Calculated properties

La₂Ag₂O₅ (space group C2/m), Hg at the Ag position, 1 out of 8 by HSE06 (remark: doubtful: it includes the strain energy of another functional's geometry) => substitutional energy -0.42 eV
La₄InGa₂ (101̄1) surface (space group R3̄m), 4.5 Å thick by LDA => work function Φ 2.52 eV
WB2 (space group R-3m), (11-20) surface, 4.5 Å film by r2SCAN+SOC => density of electronic states g(E) within roughly 0.2 eV on either side of the Fermi level 0.153 states/eV per atom
H₃Sn₂PCO₃Cl₂ (space group P1̄), As at the P position, 1 out of 4 by HSE06 => calculated widest DOS gap near the Fermi level E_F 4.262 eV, calculated energy of the lowest unoccupied state relative to the highest occupied state 4.262 eV
YZr2Ni9 (space group P4/mmm) by r²SCAN => lattice parameter a 3.748 angstrom, unit-cell edge length c 11.25 angstrom
lanthanum sesquiselenide (010) surface (space group P2₁/m), 10.6 Å thick by PBEsol => γ_surf 0.76 J m-2
Ba₃MoO₆ (space group C2/m) by r²SCAN => lattice parameter a 10.50 angstrom, lattice constant b 6.090 angstrom, unit-cell edge length c 6.315 angstrom
YSc₂Hf₃Ir₆ (space group Immm) by r²SCAN => shear sound speed (polycrystalline) 2.157 km/s, Θ_D (elastic) 277.7 K
GaB₅N₆ (space group P6̄2m) by RPA@r2SCAN => formation enthalpy -0.96 eV per atom
Mg₄Co (space group I4/m), neutral Co monovacancy, Co-rich limit, 60-atom supercell by SevenNet-l3i5 (machine-learned potential) => defect formation enthalpy ΔH_f -0.05 eV
Sr2Ir4AlGe3 (space group P-4m2), neutral Ge vacancy (4-fold site), 30-atom cell, from the pure elements by r2SCAN+SOC => defect formation enthalpy ΔH_f 2.75 eV
Tl₂InBiBr₆ (space group R3), neutral H interstitial, supercell size: 30 atoms, reference: pure elements by MACE-MPA-0 (machine-learned potential) => defect formation enthalpy ΔH_f 0.98 eV
FeRhNi₆ (space group P4/mmm) by r²SCAN => lattice parameter a 5.044 angstrom, unit-cell edge length c 3.526 angstrom
IrPdGe₂ (100) surface (space group Pmn2₁), 10.9 Å thick by HSE06 (remark: doubtful: it includes the strain energy of another functional's geometry) => γ_surf 1.66 J m-2
Sc₂ZnAl (110) surface (space group P4/mmm), 9.3 Å thick by WC (remark: doubtful: it includes the strain energy of another functional's geometry) => γ_surf 1.48 J m-2
Ba₂YSnO₆ (space group Fm3̄m), C at the O position, 16.7% C substitution by OFR2 => density of electronic states g(E) within roughly 0.4 eV on either side of the Fermi level 0.448 states/eV per atom
tetragonal pentamolybdenum trisilicide, vanadium at the Mo position (6-fold site), 10% V substitution by PBEsol => density of electronic states g(E) within roughly 0.4 eV on either side of the Fermi level 0.613 states/eV per atom
InSiS₃ (space group C2/m), isolated sheet, 2 layers thick by PBEsol+D3(BJ) => m_e* 0.56 m0
In₂HfO₅ (001) surface (space group Cmcm), 5.4 Å thick by MACE-MPA-0+D3(BJ) (machine-learned potential) => γ_surf 1.40 J m-2
La₃Au₈Al₃ (space group P1̄), neutral Au-on-Al antisite defect (8-fold site), 28-site supercell by PBEsol => density of electronic states g(E) within roughly 0.4 eV on either side of the Fermi level 0.510 states/eV per atom
Pb₅S₂I₆ (space group C2/m), isolated sheet, 1L by vdW-DF-cx => m_e* 0.40 m0
HfTaSi (100) surface (space group P4/nmm), 5.7 Å thick by rev-vdW-DF2 => density of electronic states g(E) within roughly 0.2 eV on either side of the Fermi level 1.089 states/eV per atom
ordered PbS₀.₆₂₅Se₀.₃₇₅ (space group Pm) by r2SCAN+rVV10+SOC => calculated energy of the lowest unoccupied state relative to the highest occupied state 0.109 eV
In₄NP₂As (space group P1), Pb at the In position (site 3 of 4), 1 out of 16 by AM05 (remark: doubtful: it includes the strain energy of another functional's geometry) => substitutional energy 0.81 eV